With TASK, we obtain for the (110) surface of CrIr [P4/mmm] (13.1 Å film) (remark: doubtful: the run may have ended in a false, metastable or unconverged electronic or spin state) a spin polarisation near the Fermi level of 51.65 % and a largest spin moment on one atom of 3.714 μB.

Calculations on the Si_Ga defect in MnGa2SbO8 [Cmmm] (1/4 substitution) with r2SCAN+rVV10 yield a spin polarisation near the Fermi level of 55.33 %, a net spin moment of the cell of 5.111 μB and a largest spin moment on one atom of 2.568 μB.

Calculations on the (110) surface of Fe5Pt2Pd2Ni [P4mm] (5.6 Å film) with GGA-PBEsol (remark: doubtful) yield a spin polarisation near the Fermi level of -62.20 %.

With HSE12, we obtain for the neutral Sb_i defect in EuCuSb [P6_3/mmc] (24 atoms per supercell) a spin polarisation near the Fermi level of 19.44 %, a net spin moment of the cell of 55.56 μB and a largest spin moment on one atom of 6.961 μB.

Calculations on a 2D sheet of VTe5 [Cmcm] (number of layers: 1) with HSE06+D3(BJ) (remark: doubtful) yield a spin polarisation near the Fermi level of 50.01 %.

With r²SCAN, we obtain for the Rh8Co (001) surface [I4/mmm] (5.6 Å thick layer) (remark: not the ground state) a spin polarisation near the Fermi level of 11.01 % and a largest spin moment on one atom of 2.210 μB.

With HSE, we obtain for the Gd2CoAl4Ge2 (001) surface [I4/mmm] (9.7 Å thick layer) (remark: doubtful) a spin polarisation near the Fermi level of 62.33 %.

With GGA-PBEsol, we obtain for the UCu2P2 (11-20) surface [P-3m1] (7.7 Å thick layer) a spin polarisation near the Fermi level of 98.54 %.

With r²SCAN, we obtain for Li substituting for Au in Pd2NiAu [P4/mmm] (1 in 8) (remark: doubtful: the average over energy may be far from the value at the Fermi level itself, and can even change the other way) a spin polarisation near the Fermi level of -61.20 %.

With GGA-PBEsol, we obtain for MgCe2Si2 [P4/mbm] (remark: doubtful: the average over energy may be far from the value at the Fermi level itself, and can even change the other way) a spin polarisation near the Fermi level of 44.72 %.

Calculations on Ca6FeN5 [P6_3/mcm] with MS0 yield a spin polarisation near the Fermi level of 99.24 % and a largest spin moment on one atom of 2.333 μB.

Calculations on a neutral Au vacancy in Ta2Co3Au2 [R-3m] (28-atom cell) with r²SCAN (remark: doubtful) yield a spin polarisation near the Fermi level of -2.28 %, a net spin moment of the cell of 6.917 μB and a largest spin moment on one atom of 1.650 μB.

Calculations on the neutral v_F defect (2-fold site) in BaAg2IrF8 [P2/m] (36 atoms per supercell) with r2SCAN+D3(BJ)-ATM yield a spin polarisation near the Fermi level of -55.41 %, a net spin moment of the cell of 1.997 μB and a largest spin moment on one atom of 0.548 μB.

With r²SCAN, we obtain for the (010) surface of CoCu5Al4 [C2/m] (5.9 Å film) (remark: doubtful) a spin polarisation near the Fermi level of -4.21 %.

Calculations on the SrCo2PAs (100) surface [I4mm] (3.8 Å thick layer) with GGA-PBEsol (remark: doubtful) yield a spin polarisation near the Fermi level of -8.21 %.

With LDA, we obtain for a (100) slab of NbNi8 (≈11-Å-thick layer, film plane {110} in the underlying cubic frame, outermost Ni exchanged for Pd) (remark: doubtful: the smearing may have much effect on the result) a spin polarisation near the Fermi level of -0.91 % and a largest spin moment on one atom of 0.007 μB.

With r²SCAN, we obtain for the Ru_Cu defect in L12 PdCu3 [Pm-3m] (1/24 substitution) a spin polarisation near the Fermi level of -9.43 %.

Calculations on the (010) surface of Sc6IrCo5 [Cmmm] (19.7 Å film) with HSE (remark: doubtful) yield a spin polarisation near the Fermi level of 8.89 %.

With r²SCAN, we obtain for the Ga_Ni defect (next to 3 Co, 3 Cu and 6 Ni) in CoNiCu2 [P3m1] (with 25% gallium) (remark: doubtful) a spin polarisation near the Fermi level of -45.53 % and a net spin moment of the cell of 8.793 μB.

Calculations on the Fe_Cu defect in Pt4Cu [C2/m] (1/6 substitution) with BLYP yield a spin polarisation near the Fermi level of -3.97 %, a net spin moment of the cell of 4.691 μB and a largest spin moment on one atom of 3.236 μB.

With GGA-PBEsol, we obtain for a (100) slab of LaSnO (thickness ≈ 10 Å, indices referred to the ordered cell, Gd substituted for the outermost La) a spin polarisation near the Fermi level of -6.80 % and a largest spin moment on one atom of 6.763 μB.

With r²SCAN, we obtain for the Mn_Mo defect (next to 12 Al) in Mo2NiAl5 [P4/mmm] (1/8 substitution) a spin polarisation near the Fermi level of -34.46 % and a largest spin moment on one atom of 3.104 μB.

With HSE, we obtain for the HoAu2 (001) surface [I4/mmm] (4.5 Å thick layer) a spin polarisation near the Fermi level of 13.44 % and a largest spin moment on one atom of 4.075 μB.

Calculations on Ca6VO8 [Fm-3m] with GGA-PBEsol yield a spin polarisation near the Fermi level of 98.74 % and a largest spin moment on one atom of 0.834 μB.

Calculations on Sc3RhCo2 [P4/mmm] with GGA-PBEsol yield a spin polarisation near the Fermi level of 24.92 %, a shear modulus (Hill average) of 62.09 GPa, a Young's modulus (Hill average) of 161.7 GPa, an elastic constant C11 of 225.2 GPa, an elastic constant C12 of 93.41 GPa and an elastic constant C13 of 88.38 GPa.

Calculations on Ba4FeCuO4F4 [Cmmm] with N12 (remark: doubtful) yield a spin polarisation near the Fermi level of -29.78 %.

With r2SCAN+D3(BJ), we obtain for Ca2FeO3Br [P4/nmm] (remark: not the ground state; doubtful: differences from other cells or methods may come from unequal k-meshes, smearings or other settings) a spin polarisation near the Fermi level of -54.83 %.

With GGA-PBEsol, we obtain for Cs2KVCl6 [Fm-3m] a spin polarisation near the Fermi level of 100 % and a largest spin moment on one atom of 1.828 μB.

With HSE, we obtain for the Li_Si defect in Co3Si [P6_3/mmc] (with 25% lithium) a spin polarisation near the Fermi level of -13.01 % and a largest spin moment on one atom of 2.069 μB.

With r²SCAN, we obtain for the Ni_Cu defect (next to 3 Ag and 9 Cu) in Co2AgCu3 [P3m1] (with 16.7% nickel) (remark: doubtful) a spin polarisation near the Fermi level of -43.86 % and a net spin moment of the cell of 7.596 μB.

With r²SCAN, we obtain for the S_F defect in MgVF6 [R-3] (1/24 substitution) a spin polarisation near the Fermi level of 99.25 %, a net spin moment of the cell of 3 μB and a largest spin moment on one atom of 0.844 μB.

Calculations on PtNiCu2 [P4mm] with rVV10 (remark: doubtful) yield a spin polarisation near the Fermi level of -14.88 % and a largest spin moment on one atom of 0.251 μB.